Compound, Space group, System, Theory, Remark, Result, measured
LaV2O9I, "Pbcm, no. 57", "Ni atom occupying a vanadium lattice site (Ni_V), crystallographic site 4c, frac. coords. [0.47, 0.25, 0]", r2SCAN with HSE06 band edges, -, ε(+/0) − E_v 1.85 eV; E_c − ε(+/0) 2.10 eV, -
SnCdAg2SeS3, "Cm, no. 8", "F atom occupying a S lattice site (F_S), crystallographic site 2a located at 0.86, 0, 0.72", DD-RSH-CAM, -, ε(+/-) − E_v 1.35 eV; E_c − ε(+/-) 0.14 eV, -
chalcopyrite ZnGeAs2, -, Ge interstitial (Ge_i), HSE06, -, ε(2+/0) − E_v 0.72 eV; E_c − ε(2+/0) 0.32 eV, -
Hf2ON2, "I4/mmm, no. 139", S atom occupying a N lattice site (S_N), r2SCAN with HSE06 band edges, -, ε(+/0) − E_v 2.17 eV; E_c − ε(+/0) 0.85 eV, -
chalcopyrite BeGeAs2, -, Ge-on-As antisite (Ge_As), HSE06, -, ε(0/-) − E_v 0.20 eV; E_c − ε(0/-) 1.10 eV, -
Ba3Sr4O7, Immm, "La on Ba's site, site 2a at 0 0 0", r2SCAN with HSE06 band edges, further charges may be stable, ε(+/0) − E_v 3.85 eV, -
ordered GaSb0.75As0.25, "P-43m, no. 215", As-on-Ga antisite (As_Ga), DD-RSH-CAM, further charges may be stable, ε(2+/+) − E_v 0.06 eV; E_c − ε(2+/+) 0.40 eV; ε(+/0) − E_v 0.36 eV; E_c − ε(+/0) 0.11 eV, -
diamond cubic Si, -, substitutional N impurity (N_Si), HSE06, -, ε(+/0) − E_v 0.34 eV; E_c − ε(+/0) 0.81 eV; ε(0/-) − E_v 0.90 eV; E_c − ε(0/-) 0.25 eV, "Si (Fd-3m): defect level below the conduction band 0.19 eV (for N, donor, off-center substitutional), defect level below the conduction band 0.19 eV (for N, donor)"
Ba2Si3O8, "P21/c, no. 14", "O-site vacancy (V_O), 4e site (0.23, 0.23, 0.48)", r2SCAN with HSE06 band edges, further charges may be stable, ε(+/0) − E_v 3.08 eV; E_c − ε(+/0) 3.22 eV, -
Pb5O8S, "P21/c, no. 14", "Mn atom occupying a Pb lattice site (Mn_Pb), 4e site (0.38, 0.06, 0.62)", r2SCAN with HSE06 band edges, further charges may be stable, ε(+/0) − E_v 1.23 eV; E_c − ε(+/0) 2.21 eV, -
ordered InAs0.5P0.5, "P-4m2, no. 115", P interstitial (P_i), HSE06, -, ε(+/0) − E_v 0.75 eV; E_c − ε(+/0) 0.13 eV, -
orthorhombic Ca2Si, -, interstitial H (H_i), HSE06, -, ε(+/-) − E_v 0.32 eV; E_c − ε(+/-) 0.39 eV, -
BiSr3N, "Pm-3m, no. 221", O atom occupying a Bi lattice site (O_Bi), HSE06, -, ε(+/0) − E_v 0.52 eV; E_c − ε(+/0) 0.40 eV, -
ZrGeTe4, "Cmc21, no. 36", Zr-site vacancy (V_Zr), HSE06, -, ε(0/2-) − E_v 0.50 eV; E_c − ε(0/2-) 0.25 eV, -
UPbO4, "Pbcm, no. 57", Pb-on-U antisite (Pb_U), r2SCAN with HSE06 band edges, -, ε(2+/2-) − E_v 0.38 eV, -
ilmenite-type CuVO3, R-3, V on Cu's site, r2SCAN with HSE06 band edges, further charges may be stable, ε(4+/2+) − E_v 0.54 eV; E_c − ε(4+/2+) 0.91 eV; ε(2+/+) − E_v 0.99 eV; E_c − ε(2+/+) 0.47 eV; ε(+/0) − E_v 1.10 eV; E_c − ε(+/0) 0.35 eV, -